Within harmonic transition-state theory on rev-vdW-DF2, the reaction CH<sub>2</sub>NC(a) → CHNC(a) + H(a) on IrSi(011), Si termination, b < a < c axis convention (remark: this method missed its lab check on barriers) is found to have a log10 k<sub>f</sub>(200 °C) in s⁻¹ of 3.6, a log10 k<sub>f</sub>(300 °C) in s⁻¹ of 5.2, a log10 k<sub>f</sub>(400 °C) in s⁻¹ of 6.3 and a log10 of the reverse rate constant in s⁻¹ at 300 °C, per site at unit coverages of 9.1. Within harmonic transition-state theory on rev-vdW-DF2, surface decomposition of CHOH* to COH* + H* on the Si termination of tetragonal-phase MoSi<sub>2</sub>(112) (remark: this method missed its lab check on barriers; the surface itself rearranges) is found to have a log10 k<sub>f</sub>(200 °C) in s⁻¹ of 2.8, a log10 k<sub>f</sub>(300 °C) in s⁻¹ of 4.7 and a log10 k<sub>f</sub>(400 °C) in s⁻¹ of 6.0. N atom transfer from adsorbed CH<sub>2</sub>N to the Al-terminated θ-CuAl<sub>2</sub>(001) surface, leaving CH<sub>2</sub>* was studied in harmonic transition-state theory on rev-vdW-DF2 (remark: this method missed its lab check on barriers), where its log10 k<sub>f</sub>(200 °C) in s⁻¹ equals 2.4, its log10 k<sub>f</sub>(300 °C) in s⁻¹ equals 4.3, its log10 k<sub>f</sub>(400 °C) in s⁻¹ equals 5.7 and its log10 of the reverse rate constant in s⁻¹ at 300 °C, per site at unit coverages equals -4.2. the bond scission of adsorbed CH<sub>2</sub> that gives CH* and H* on iridium (111) was studied in harmonic transition-state theory on rev-vdW-DF2 (remark: this method missed its lab check on barriers; the saddle is mainly another motion than the bond's breaking), where its log10 k<sub>f</sub>(200 °C) in s⁻¹ equals 12.2, its log10 k<sub>f</sub>(300 °C) in s⁻¹ equals 12.3, its log10 k<sub>f</sub>(400 °C) in s⁻¹ equals 12.4 and its log10 of the reverse rate constant in s⁻¹ at 300 °C, per site at unit coverages equals 5.1. the bond-breaking step CHCHC* → CCHC* + hydrogen adatom on rhodium (111) with a preadsorbed CH<sub>3</sub>C density of 4.0 nm⁻² (1.01 nm² of surface per periodic cell) was studied in harmonic transition-state theory on optB88-vdW//rev-vdW-DF2 (remark: the same calculation in rev-vdW-DF2 missed its lab check on clean surfaces' barriers), where its log10 k<sub>f</sub>(200 °C) in s⁻¹ equals 6.3, its log10 k<sub>f</sub>(300 °C) in s⁻¹ equals 7.5, its log10 k<sub>f</sub>(400 °C) in s⁻¹ equals 8.3 and its log10 of the reverse rate constant in s⁻¹ at 300 °C, per site at unit coverages equals 7.8. the dissociation of adsorbed BBB into adsorbed B2 and B on the Al/Co-terminated CoAl(110) surface was studied in harmonic transition-state theory on optB88-vdW//rev-vdW-DF2 (remark: the same calculation in rev-vdW-DF2 missed its lab check on barriers; the saddle has no imaginary mode on a rigid slab), where its log10 k<sub>f</sub>(200 °C) in s⁻¹ equals 0.2, its log10 k<sub>f</sub>(300 °C) in s⁻¹ equals 2.4 and its log10 k<sub>f</sub>(400 °C) in s⁻¹ equals 3.9. Within harmonic transition-state theory on r2SCAN+rVV10//rev-vdW-DF2, the reaction SiHF* → SiF* + H* on Si-terminated PtSi(011) (axes b < a < c) (remark: the same calculation in rev-vdW-DF2 missed its lab check on barriers; the barrier may be too low, as DFT didn't follow the whole path) is found to have a log10 k<sub>f</sub>(200 °C) in s⁻¹ of 8.6, a log10 k<sub>f</sub>(300 °C) in s⁻¹ of 9.4, a log10 k<sub>f</sub>(400 °C) in s⁻¹ of 10.0 and a log10 of the reverse rate constant in s⁻¹ at 300 °C, per site at unit coverages of 4.7. the reaction AlH3* → AlH2* + H* on Ru(0001) was studied in harmonic transition-state theory on rev-vdW-DF2 (remark: this method missed its lab check on barriers), where its log10 k<sub>f</sub>(200 °C) in s⁻¹ equals 13.0, its log10 k<sub>f</sub>(300 °C) in s⁻¹ equals 13.1, its log10 k<sub>f</sub>(400 °C) in s⁻¹ equals 13.1, its log10 of the reverse rate constant in s⁻¹ at 300 °C, per site at unit coverages equals 12.6 and its log10 of the reactive uptake coefficient per gas-surface collision at T = 300 °C equals 0.0. the elementary step C<sub>2</sub>H<sub>2</sub>* → 2CH* on RhAl(110) (Al/Rh-terminated) was studied in harmonic transition-state theory on rev-vdW-DF2 (remark: this method missed its lab check on barriers), where its log10 k<sub>f</sub>(200 °C) in s⁻¹ equals -7.7, its log10 k<sub>f</sub>(300 °C) in s⁻¹ equals -4.0, its log10 k<sub>f</sub>(400 °C) in s⁻¹ equals -1.5, its log10 of the reverse rate constant in s⁻¹ at 300 °C, per site at unit coverages equals 7.4 and its log10 of the reactive uptake coefficient per gas-surface collision at T = 300 °C equals -0.7. MoOCl* dissociation to MoCl* and O* on the Mo/N termination of β-Mo<sub>2</sub>N(001) was studied in harmonic transition-state theory on rev-vdW-DF2 (remark: this method missed its lab check on barriers), where its log10 k<sub>f</sub>(200 °C) in s⁻¹ equals -5.5, its log10 k<sub>f</sub>(300 °C) in s⁻¹ equals -2.2, its log10 k<sub>f</sub>(400 °C) in s⁻¹ equals 0.1 and its log10 of the reverse rate constant in s⁻¹ at 300 °C, per site at unit coverages equals 7.7. the surface reaction Ti(CH<sub>3</sub>CH(CH<sub>2</sub>)CH<sub>3</sub>)I3(ads) → Ti(CH<sub>3</sub>C(CH<sub>2</sub>)CH<sub>3</sub>)I3(ads) + H(ads) on Al-terminated Al<sub>3</sub>Ti(110) was studied in harmonic transition-state theory on RPBE//rev-vdW-DF2 (remark: further bonds break past the saddle), where its log10 k<sub>f</sub>(200 °C) in s⁻¹ equals 0.6, its log10 k<sub>f</sub>(300 °C) in s⁻¹ equals 2.8, its log10 k<sub>f</sub>(400 °C) in s⁻¹ equals 4.4 and its log10 of the reverse rate constant in s⁻¹ at 300 °C, per site at unit coverages equals 8.3. surface decomposition of C<sub>2</sub>H<sub>6</sub>* to C<sub>2</sub>H<sub>5</sub>* + H* on the Si termination of tetragonal-phase WSi<sub>2</sub>(112) was studied in harmonic transition-state theory on optB88-vdW//rev-vdW-DF2 (remark: the same calculation in rev-vdW-DF2 missed its lab check on barriers), where its log10 k<sub>f</sub>(200 °C) in s⁻¹ equals -2.3, its log10 k<sub>f</sub>(300 °C) in s⁻¹ equals 0.0, its log10 k<sub>f</sub>(400 °C) in s⁻¹ equals 1.7, its log10 of the reverse rate constant in s⁻¹ at 300 °C, per site at unit coverages equals -6.5 and its log10 of the reactive uptake coefficient per gas-surface collision at T = 300 °C equals -11.5. the reaction CHC(CH)N* → CHCCH* + N* on Mo(111) was studied in harmonic transition-state theory on r2SCAN+rVV10//rev-vdW-DF2 (remark: the same calculation in rev-vdW-DF2 missed its lab check on barriers), where its log10 k<sub>f</sub>(200 °C) in s⁻¹ equals 5.7, its log10 k<sub>f</sub>(300 °C) in s⁻¹ equals 7.1, its log10 k<sub>f</sub>(400 °C) in s⁻¹ equals 8.0 and its log10 of the reverse rate constant in s⁻¹ at 300 °C, per site at unit coverages equals 1.3. decomposition of adsorbed SiH<sub>2</sub>CH<sub>3</sub> to adsorbed CH<sub>3</sub> and adsorbed SiH<sub>2</sub> on the Cu(111) surface was studied in harmonic transition-state theory on optB88-vdW//rev-vdW-DF2 (remark: the same calculation in rev-vdW-DF2 missed its lab check on barriers), where its log10 k<sub>f</sub>(200 °C) in s⁻¹ equals -1.7, its log10 k<sub>f</sub>(300 °C) in s⁻¹ equals 0.7, its log10 k<sub>f</sub>(400 °C) in s⁻¹ equals 2.5 and its log10 of the reverse rate constant in s⁻¹ at 300 °C, per site at unit coverages equals 9.2. CH<sub>2</sub>C(CH)N(ads) → CH<sub>2</sub>CN(ads) + CH(ads) on TaSi<sub>2</sub>(10-12) with Si termination was studied in harmonic transition-state theory on optB88-vdW//rev-vdW-DF2 (remark: the same calculation in rev-vdW-DF2 missed its lab check on barriers), where its log10 k<sub>f</sub>(200 °C) in s⁻¹ equals 5.7, its log10 k<sub>f</sub>(300 °C) in s⁻¹ equals 7.1, its log10 k<sub>f</sub>(400 °C) in s⁻¹ equals 8.0 and its log10 of the reverse rate constant in s⁻¹ at 300 °C, per site at unit coverages equals 8.0. Within harmonic transition-state theory on RPBE//rev-vdW-DF2, the reaction RuH2(PF3)2* → RuH2(PF3)* + PF3* on Al-terminated RuAl(100) is found to have a log10 k<sub>f</sub>(200 °C) in s⁻¹ of -1.6, a log10 k<sub>f</sub>(300 °C) in s⁻¹ of 1.2 and a log10 k<sub>f</sub>(400 °C) in s⁻¹ of 3.2. Within harmonic transition-state theory on rev-vdW-DF2, the reaction NH2NH* → NH2* + NH* on N-terminated ε-TaN(10-11) (remark: this method missed its lab check on barriers) is found to have a log10 k<sub>f</sub>(200 °C) in s⁻¹ of 10.7, a log10 k<sub>f</sub>(300 °C) in s⁻¹ of 11.2, a log10 k<sub>f</sub>(400 °C) in s⁻¹ of 11.6 and a log10 of the reverse rate constant in s⁻¹ at 300 °C, per site at unit coverages of -15.7. Within harmonic transition-state theory on optB88-vdW//rev-vdW-DF2, the reaction H2* + Cl* → HCl* + H* on Al/Ni-terminated NiAl(110) precovered with 8.5 Cl per nm² (0.94 nm² cell) (remark: the same calculation in rev-vdW-DF2 missed its lab check on clean surfaces' barriers; the barrier may be too high, as the path starts above the reactants' lowest state; the layer rearranges into a higher form than its reference, and a lower one may exist) is found to have a log10(k<sub>f</sub>/s⁻¹) at 200 °C, per site at unit coverages of -3.8, a log10(k<sub>f</sub>/s⁻¹) at 300 °C, per site at unit coverages of -1.5, a log10(k<sub>f</sub>/s⁻¹) at 400 °C, per site at unit coverages of 0.1 and a log10 of the reverse rate constant in s⁻¹ at 300 °C, per site at unit coverages of 3.7. Within harmonic transition-state theory on RPBE//rev-vdW-DF2, CH<sub>3</sub>C(CH<sub>2</sub>)(CH<sub>3</sub>)N(ads) → CH<sub>3</sub>C(CH<sub>3</sub>)N(ads) + CH<sub>2</sub>(ads) on Mo<sub>3</sub>Si(110) with Si termination is found to have a log10 k<sub>f</sub>(200 °C) in s⁻¹ of -1.5, a log10 k<sub>f</sub>(300 °C) in s⁻¹ of 1.0, a log10 k<sub>f</sub>(400 °C) in s⁻¹ of 2.8 and a log10 of the reverse rate constant in s⁻¹ at 300 °C, per site at unit coverages of 1.1. cleavage of CH<sub>3</sub>OH* into CH<sub>3</sub>* and OH* on MnP-type RhSi(011) terminated by Si (axis convention b < a < c) was studied in harmonic transition-state theory on rev-vdW-DF2 (remark: this method missed its lab check on barriers; a structure isn't fully relaxed), where its log10 k<sub>f</sub>(200 °C) in s⁻¹ equals 2.6, its log10 k<sub>f</sub>(300 °C) in s⁻¹ equals 4.5, its log10 k<sub>f</sub>(400 °C) in s⁻¹ equals 5.8, its log10 of the reverse rate constant in s⁻¹ at 300 °C, per site at unit coverages equals -11.2 and its log10 of the reactive uptake coefficient per gas-surface collision at T = 300 °C equals -4.4. the fragmentation of the cyclic adsorbate CH(SiCl<sub>3</sub>)CHCHCHCH into Cp and SiCl<sub>3</sub> adspecies on the nickel-terminated (100) facet of delta-Ni<sub>2</sub>Si in the b < a < c setting was studied in harmonic transition-state theory on optB88-vdW//rev-vdW-DF2 (remark: the same calculation in rev-vdW-DF2 missed its lab check on barriers), where its log10 k<sub>f</sub>(200 °C) in s⁻¹ equals 1.4, its log10 k<sub>f</sub>(300 °C) in s⁻¹ equals 3.6, its log10 k<sub>f</sub>(400 °C) in s⁻¹ equals 5.1, its log10 of the reverse rate constant in s⁻¹ at 300 °C, per site at unit coverages equals -3.3 and its log10 of the reactive uptake coefficient per gas-surface collision at T = 300 °C equals 0.0. the reaction Ni(NO)* → Ni* + NO* on Ni/Si-terminated NiSi(111) was studied in harmonic transition-state theory on RPBE//rev-vdW-DF2 (remark: the surface itself rearranges), where its log10 k<sub>f</sub>(200 °C) in s⁻¹ equals 0.7, its log10 k<sub>f</sub>(300 °C) in s⁻¹ equals 2.5, its log10 k<sub>f</sub>(400 °C) in s⁻¹ equals 3.8 and its log10 of the reverse rate constant in s⁻¹ at 300 °C, per site at unit coverages equals 2.4. Within harmonic transition-state theory on rev-vdW-DF2, Hf(NH<sub>2</sub>)Cl<sub>3</sub>* dissociation into HfCl<sub>3</sub>* and NH<sub>2</sub>* on the Hf/N-terminated HfN(100) surface (remark: this method missed its lab check on barriers; the program warned about an electronic state) is found to have a log10 k<sub>f</sub>(200 °C) in s⁻¹ of -3.3, a log10 k<sub>f</sub>(300 °C) in s⁻¹ of -0.4, a log10 k<sub>f</sub>(400 °C) in s⁻¹ of 1.6 and a log10 of the reverse rate constant in s⁻¹ at 300 °C, per site at unit coverages of 11.7. Within harmonic transition-state theory on r2SCAN+rVV10//rev-vdW-DF2, the conversion of adsorbed CH<sub>3</sub>CH<sub>2</sub>C(O)CHCHCHCH and adsorbed oxygen into adsorbed CH<sub>3</sub>CHC(O)CHCHCHCH and adsorbed OH on Ni(111) (remark: the same calculation in rev-vdW-DF2 missed its lab check on barriers; the barrier may be too low, as DFT didn't follow the whole path) is found to have a log10(k<sub>f</sub>/s⁻¹) at 200 °C, per site at unit coverages of 6.7, a log10(k<sub>f</sub>/s⁻¹) at 300 °C, per site at unit coverages of 7.8 and a log10(k<sub>f</sub>/s⁻¹) at 400 °C, per site at unit coverages of 8.5.